Computed values

Q: What does r2SCAN shifted to the HSE06 gap give for K4Ti3S14 (space group C2/c, No. 15)?
A: The calculated absorption threshold measured from the band-gap energy is 0.00 eV, the direct absorption edge (α = 10 μm⁻¹) is 2.35 eV, the direct absorption coefficient at 589 nm is 0.00 per μm and the limiting efficiency of a 0.5-micrometre-thick solar cell based on the direct absorption spectrum is 17.5 %.

Q: What does r2SCAN+rVV10 shifted to the HSE06 gap give for HoTmAg2Te4 (space group Cmm2, No. 35) (remark: 4f levels left out)?
A: The calculated absorption threshold measured from the band-gap energy is 0.53 eV, the direct absorption edge (α = 10 μm⁻¹) is 2.56 eV, the direct absorption coefficient at 589 nm is 2.6 per μm and the limiting efficiency of a 0.5-micrometre-thick solar cell based on the direct absorption spectrum is 19.0 %.

Task: estimate the r2SCAN+rVV10 shifted to the HSE06 gap result for SrAu2SiS4 (space group I222, No. 23).
Answer: calculated absorption threshold measured from the band-gap energy 1.18 eV, direct absorption edge (α = 10 μm⁻¹) 3.28 eV, direct absorption coefficient at 589 nm 0.00 per μm and limiting efficiency of a 0.5-micrometre-thick solar cell based on the direct absorption spectrum 6.2 %

Q: What does r2SCAN+rVV10 shifted to the HSE06 gap give for Ge2Sb2Se5 (space group P-3m1)?
A: The calculated absorption threshold measured from the band-gap energy is 0.35 eV, the direct absorption edge (α = 10 μm⁻¹) is 1.21 eV, the direct absorption coefficient at 589 nm is 80 per μm and the limiting efficiency of a 0.5-micrometre-thick solar cell based on the direct absorption spectrum is 10.9 %.